Simulation summary

| Crystal | Space group | Functional | Absorption cross section per unit volume of a small sphere in water from 400 to 700 nm [μm²/μm³] | Absorption cross section per unit volume of a small sphere in water from 700 to 1350 nm [μm²/μm³] |
|---|---|---|---|---|
| hexagonal ZrSn2 | P6222, #180 | r2SCAN | 12 | 4.5 |
| tetragonal HfRh2Pd | P4/mmm, #123 | r2SCAN | 9.3 | 5.6 |
| tetragonal Y2NbPd9 | P4/mmm, #123 | r2SCAN | 9.2 | 2.3 |
| monoclinic ScPtZn3 | P21/m, #11 | r2SCAN | 15 | 3.3 |
| Y2ZnSi2 | C2/m | r2SCAN | 14 | 7.3 |
| monoclinic Ca4PdAu | C2/c, #15 | r2SCAN | 52 | 5.8 |
| trigonal IrCu2 | P-3m1, #164 | r2SCAN | 14 | 4.0 |
| tetragonal ErCoIn5 | P4/mmm, #123 | r2SCAN | 10 | 4.7 |
| tetragonal Ni4Pd5Cu | P4/mmm, #123 | r2SCAN | 17 | 3.3 |
| orthorhombic YAsS | Pnma, #62 | r2SCAN | 14 | 3.4 |
| tetragonal YPd2O4 | I41/a, #88 | r2SCAN | 5.4 | 15 |
| orthorhombic ScPd6Zn5 | Cmmm, #65 | r2SCAN | 18 | 5.3 |
| tetragonal Ca2IrPtN | P4/mmm, #123 | r2SCAN | 24 | 5.2 |
| tetragonal BaSc2Sb2O | P4/mmm, #123 | r²SCAN+rVV10 | 11 | 6.0 |
| tetragonal La5Ir2AgIn2 | P4/mbm, #127 | r2SCAN | 17 | 5.4 |
| tetragonal PdBi4 | P4/nbm, #125 | r²SCAN+rVV10 | 11 | 3.6 |
| rhombohedral BaAu6Si | R-3m, #166 | r2SCAN | 18 | 5.9 |
| orthorhombic TaVP | Pnma, #62 | r2SCAN | 12 | 4.9 |
| tetragonal Y5IrAu4 | P4/mmm, #123 | r2SCAN | 28 | 6.7 |
| YZr2Co2 | I4/mmm | r2SCAN | 12 | 4.8 |
| cubic Tm5Mg24 | I-43m, #217 | r2SCAN | 14 | 3.3 |
| cubic ScTaRu2 | Fm-3m, #225 | r2SCAN | 8.9 | 3.9 |
| IrPdSn4 | P4/mmm | r2SCAN | 15 | 6.2 |
| orthorhombic WNi2Rh | Pnma, #62 | r2SCAN | 6.7 | 3.1 |